First-principles data

Calculations on LiAsO$_3$ in R$\bar{3}$c, No. 167 with DFT-LDA yield a bulk modulus of 59 GPa.